GGA-PBEsol run on orthorhombic ErSnGe [Cmcm, orthorhombic] finished: magnetic moment = 0.86 μB per atom